Simulation summary

LDA run on BiSbTe3 in R3m, sheet, 2 layers finished: CBM depth below vacuum = 4.61 eV